Simulation summary

PET-OMAD-S+D3(BJ) (machine-learned potential) run on InSbSe [#6] finished: formation energy = -0.2 eV/atom
r2SCAN run on Sn4TeS7 [#156], two-dimensional crystal, 1 layer (remark: doubtful: it includes the strain energy of another functional's geometry) finished: formation energy = -0.4 eV/atom
rev-vdW-DF2 run on CaC12 [#191] finished: formation energy = -0.1 eV/atom
PET-OMat-S (machine-learned potential) run on TiRu3CoRh3 [#25] finished: formation energy = -0.1 eV/atom
PET-MAD-S 1.6 (machine-learned potential) run on Sc4SbP2S [#65] finished: formation energy = -1.6 eV/atom
PET-OMat-S (machine-learned potential) run on Zn2Ni4Ti3Hf3 [#139] finished: formation energy = -0.3 eV/atom
r2SCAN run on Sc4TeSe [#63] finished: formation energy = -1.0 eV/atom
r2SCAN+rVV10 run on Ca4Ag2Ga [R-3m] finished: formation energy = -0.3 eV/atom
r2SCAN-L run on AlLiK2P2 [#72] finished: formation energy = -0.8 eV/atom
PET-OMat-S (machine-learned potential) run on Al5As2Sb3 [#8] finished: formation energy = -0.3 eV/atom
r2SCAN run on IrCuS2 [#12] finished: formation energy = -0.4 eV/atom
PBEsol run on SrSn2Se3 [P-3m1] finished: formation energy = -0.9 eV/atom
BLYP+D3 run on α-Si3N4 (remark: doubtful: it includes the strain energy of another functional's geometry) finished: formation energy = -1.4 eV/atom [measured: formation enthalpy -828.9 kJ/mol, or -1.227 eV/atom (α)]
r2SCAN+SOC run on BiCuSrSe3 [#11] (remark: doubtful: it includes the strain energy of another functional's geometry) finished: formation energy = -0.9 eV/atom
PBEsol run on Ti2Ga3AlO10 [#8] finished: formation energy = -2.6 eV/atom
r2SCAN run on Au3Cu2 [Immm] finished: formation energy = 0.0 eV/atom